{"formula": "β-Si3N4(0001) with 6.0 Cl and 6.0 NH per nm²", "case": "etch step (*N)SiCl3 + HCl(g) + H2O(g) → *NH + H2O(g) + SiCl4(g) (HCl breaking the last Si-N back bond, with H2O as the proton's relay; once the site has reacted with 2 HCl), 1.50 nm² cell", "xc": "r2SCAN+rVV10", "remark": "includes the strain of a crowded layer", "length of the new N-H bond in the product [Å]": 1.01}